First-principles data

CH₂CHCHCH₂O(ads) → CH₂CHCCH₂O(ads) + H(ads) on the Ru(101̄1) surface by harmonic transition-state theory on optB88-vdW//rev-vdW-DF2 (remark: the same calculation in rev-vdW-DF2 missed its lab check on barriers) -> log10 of the forward rate constant in s⁻¹ (200 °C) 12.0, log10 of the forward rate constant in s⁻¹ (300 °C) 12.3, log10 of the forward rate constant in s⁻¹ (400 °C) 12.4, log10 of the backward rate constant in s⁻¹ (300 °C, per site at unit coverages) 7.6
SiHN(C(CH₃)(NCH(CH₃)₂))(CH(CH₃)₂)* → SiN(C(CH₃)(NCH(CH₃)₂))(CH(CH₃)₂)* + H* on the Co/Si-terminated CoSi₂(110) surface by harmonic transition-state theory on RPBE//rev-vdW-DF2 (remark: the saddle has no imaginary mode on a rigid slab; the surface itself rearranges) -> log10 of the forward rate constant in s⁻¹ (200 °C) 12.9, log10 of the forward rate constant in s⁻¹ (300 °C) 13.0, log10 of the forward rate constant in s⁻¹ (400 °C) 13.1, log10 of the backward rate constant in s⁻¹ (300 °C, per site at unit coverages) 3.6
the reaction MoO(NH2)Cl2* → MoO(HCl)(NH)Cl* on Mo/N-terminated β-Mo2N(001) by harmonic transition-state theory on rev-vdW-DF2 (remark: this method missed its lab check on barriers) -> log10 of the forward rate constant in s⁻¹ (200 °C) -14.1, log10 of the forward rate constant in s⁻¹ (300 °C) -9.2, log10 of the forward rate constant in s⁻¹ (400 °C) -5.7, log10 of the backward rate constant in s⁻¹ (300 °C) 10.1
CH₂NH₂(ads) → CH₂NH(ads) + H(ads) on the Co(0001) surface by harmonic transition-state theory on r²SCAN+rVV10//rev-vdW-DF2 (remark: the same calculation in rev-vdW-DF2 missed its lab check on barriers) -> log10 of the forward rate constant in s⁻¹ (200 °C) 4.5, log10 of the forward rate constant in s⁻¹ (300 °C) 6.0, log10 of the forward rate constant in s⁻¹ (400 °C) 7.1, log10 of the backward rate constant in s⁻¹ (300 °C, per site at unit coverages) 2.4
CF₃C(O)O(ads) → CF₃CO(ads) + O(ads) on the Rh(211) surface by harmonic transition-state theory on optB88-vdW//rev-vdW-DF2 (remark: the same calculation in rev-vdW-DF2 missed its lab check on barriers) -> log10 of the forward rate constant in s⁻¹ (200 °C) -0.7, log10 of the forward rate constant in s⁻¹ (300 °C) 1.6, log10 of the forward rate constant in s⁻¹ (400 °C) 3.2, log10 of the backward rate constant in s⁻¹ (300 °C, per site at unit coverages) 3.4
the reaction cyclo[CH(SiCl3)CHCHCHCH]* → cyclo[CH(SiCl2)CHCHCHCH]* + Cl* on Ni-terminated δ-Ni2Si(100) (axes b < a < c) by harmonic transition-state theory on r²SCAN+rVV10//rev-vdW-DF2 (remark: the same calculation in rev-vdW-DF2 missed its lab check on barriers; the barrier may be too low, as DFT didn't follow the whole path) -> log10 of the forward rate constant in s⁻¹ (200 °C) -2.1, log10 of the forward rate constant in s⁻¹ (300 °C) 0.6, log10 of the forward rate constant in s⁻¹ (400 °C) 2.4, log10 of the backward rate constant in s⁻¹ (300 °C, per site at unit coverages) -10.7, log10 of the reaction probability per collision from the gas (300 °C) 0.0
surface reaction cyclo[C(CH₂CH₃)CH₂CH₂CH₂CH₂](ads) → cyclo[C(CH₂CH₃)CH₂CH₂CH₂CH](ads) + H(ads) on Ir(111) by harmonic transition-state theory on rev-vdW-DF2 (remark: this method missed its lab check on barriers) -> log10 of the forward rate constant in s⁻¹ (200 °C) 10.3, log10 of the forward rate constant in s⁻¹ (300 °C) 10.7, log10 of the forward rate constant in s⁻¹ (400 °C) 11.0, log10 of the backward rate constant in s⁻¹ (300 °C, per site at unit coverages) 5.7
fragmentation of surface-bound CHCHCH into surface-bound C₂H₂ and CH on NiSi(111) with Ni/Si termination and a pre-existing Si adlayer of 13.0 atoms nm⁻², supercell area of 1.16 nm² by harmonic transition-state theory on rev-vdW-DF2 (remark: this method missed its lab check on clean surfaces' barriers) -> log10 of the forward rate constant in s⁻¹ (200 °C) -4.2, log10 of the forward rate constant in s⁻¹ (300 °C) -1.2, log10 of the forward rate constant in s⁻¹ (400 °C) 1.0, log10 of the backward rate constant in s⁻¹ (300 °C, per site at unit coverages) 0.5